{"formula": "VPt2S2Se4", "sg": "No. 164", "case": "nonmagnetic calculation", "xc": "TM", "remark": "doubtful: it includes the strain energy of another functional's geometry", "energy relative to the ferromagnetic start [meV per V atom]": 304.8}
{"formula": "Re3Ir", "sg": "No. 221", "case": "biaxially strained by -1% in the (001) plane", "xc": "DFT (PBEsol)", "density of states within about 0.2 eV of the Fermi level [states/eV per atom]": 0.736, "mean Fermi velocity [10⁵ m/s]": 5.548, "energy relative to the unstrained cell [meV/atom]": 5.735, "mean in-plane stress, positive in tension [GPa]": -6.435}